DFT results

Task: estimate the PBEsol result for Zr2Ti3Ge4(100) in P21/c, No. 14 (film thickness 13.0 Å).
Answer: mean density of states in a window of roughly ±0.2 eV centred on EF 0.751 states/eV per atom

Task: estimate the mBEEF result for a neutral selenium-site vacancy (V_{Se}) in Mg3CdS2Se2 in Cmm2, No. 35 (supercell size: 32 atoms, reference: pure elements).
Answer: E_form 3.7 eV

Task: estimate the PBEsol result for silicon on the arsenic site (Si_{As}) (site 1 of 3) in CaPtAs in I41md, No. 109 (dopant: Si, 8.33%).
Answer: mean density of states in a window of roughly ±0.4 eV centred on EF 0.406 states/eV per atom

Q: What does HSEsol+SOC give for the (110) surface of GeSi3 in I-42d (11.6 Å film, hydrogen-capped)?
A: The ionization energy is 4.9 eV.

Q: What does PBEsol give for V5Al in Cmmm, No. 65?
A: The bulk modulus K is 179 GPa.

Q: What does r²SCAN give for phosphorus on the nitrogen site (P_{N}) (site 2 of 4) in YScN2 in P2/m, No. 10 (substituted fraction x = 1/12)?
A: The energy of substitution is 2.4 eV.

Task: estimate the PBEsol result for Si(110) in C2/m, No. 12 (film thickness: 10.8 Å, termination: H).
Answer: ionization energy 5.3 eV

Q: What does r²SCAN give for palladium on the rhodium site (Pd_{Rh}) in NbRh in P4/mmm, No. 123 (dopant: Pd, 12.5%)?
A: The lattice parameter a is 2.842 Å, the unit cell dimension c is 3.882 Å, the average distance from the impurity site to the 12 nearest atoms is 2.823 Å and the change in average atomic volume is 0.267 %.